Calculated properties

1. Cu (#225), atomic Si_ads on the (111) face, Si at the terrace center, 4-fold coordinated to terrace Cu, on the unreconstructed stepped (557) surface with 12.4 Å wide terraces and A steps (close-packed, square microfacet), 1 Si per 7.6 Å of step length: r²SCAN+rVV10 on rescaled PBEsol geometries (remark: not checked against measurements) energy relative to the most stable terrace site 0.04 eV